At the DFT-r2SCAN level, a free-standing 2D crystal of AsP shows a calculated width of the largest electronic gap close to E_F of 2.053 eV and a calculated energy separation between the highest filled and lowest empty states of 2.053 eV.